Computed values

Pt8Ga2Te (space group P4/mmm) by SevenNet-0 (machine-learned potential) => bulk modulus 163 GPa
Sr2TiNbO6 (space group P4/mmm), +1.6% equibiaxial strain in (100) by LAK => density of states within about 0.2 eV of the Fermi level 0.233 states/eV per atom
Mn2FeCo (space group P4/mmm) by SevenNet-0 (machine-learned potential) => lowest optical phonon at the zone centre (negative if imaginary) 80.74 cm⁻¹
AgGaS2 (space group I-42d), lattice parameters set to AgGaSe2 values by MACE-MPA-0 (machine-learned potential) => elastic constant C44 25.98 GPa, Poisson's ratio (Hill average) 0.220, longitudinal speed of sound in a polycrystal 3.649 km/s, transverse speed of sound in a polycrystal 2.186 km/s, elastic Debye temperature 243.5 K; vs expt.: unstrained AgGaS2 (I-42d): Poisson's ratio 0.37, Debye temperature 255 K (single crystal); unstrained AgGaS2 (tetragonal, I-42d): C44 24.1 GPa (single crystal, 298 K)